DFT results

a zero-bias MIM junction of FE Hf0.5Zr0.5O2(001) (Pca2_1) with W(110) on both sides (8 cation planes thick, ordered alloy, bcc W strained to fit the film, single domain, polarization counted from cubic fluorite, with Sn in place of all the outermost cations at its top interface, polarized toward the top interface, planes counted from the interface that the polarization points away from) was studied in r2SCAN+rVV10 (remark: not checked against measurements; an interface reacted), where its cation–anion polar displacement along the film normal in cation plane 2 equals 0.31 angstrom, its cation–anion polar displacement along the film normal in cation plane 3 equals 0.33 angstrom, its cation–anion polar displacement along the film normal in cation plane 4 equals 0.33 angstrom, its cation–anion polar displacement along the film normal in cation plane 5 equals 0.34 angstrom, its cation–anion polar displacement along the film normal in cation plane 6 equals 0.34 angstrom and its cation–anion polar displacement along the film normal in cation plane 7 equals 0.35 angstrom. a ferroelectric o-phase (Pca21) Hf0.5Zr0.5O2 (001) layer between two grounded N-terminated HfN (111) contacts (N = 8 cation planes, ordered alloy, strained rock-salt HfN fitted to the film, atomically sharp single-domain model, polarization referenced to cubic fluorite, plane index rising from the interface P points away from) was studied in r2SCAN+rVV10 (remark: not checked against measurements; the electrode is strained by up to 5.3%; an electrode reconstructed), where its cation–anion polar displacement along the film normal in cation plane 2 equals 0.25 angstrom, its cation–anion polar displacement along the film normal in cation plane 3 equals 0.27 angstrom, its cation–anion polar displacement along the film normal in cation plane 4 equals 0.26 angstrom, its cation–anion polar displacement along the film normal in cation plane 5 equals 0.27 angstrom, its cation–anion polar displacement along the film normal in cation plane 6 equals 0.26 angstrom and its cation–anion polar displacement along the film normal in cation plane 7 equals 0.27 angstrom. a zero-bias MIM junction of FE Hf0.5Zr0.5O2(001) (Pca2_1) with Mo(110) on both sides (8 cation layers thick, ordered cation sublattice, bcc Mo matched to the film's in-plane cell, single-domain model with abrupt interfaces, polarization taken relative to cubic fluorite, polarization pointing upward, one added H between cation layers 4 and 5 from the bottom, 1 H per 79 Å², neutral supercell, layer indices from the interface at the tail of P) was studied in r2SCAN+rVV10 (remark: not checked against measurements), where its cation–anion polar displacement along the film normal in cation plane 2 equals 0.24 angstrom, its cation–anion polar displacement along the film normal in cation plane 3 equals 0.25 angstrom, its cation–anion polar displacement along the film normal in cation plane 4 equals 0.27 angstrom, its cation–anion polar displacement along the film normal in cation plane 5 equals 0.33 angstrom, its cation–anion polar displacement along the film normal in cation plane 6 equals 0.33 angstrom and its cation–anion polar displacement along the film normal in cation plane 7 equals 0.33 angstrom.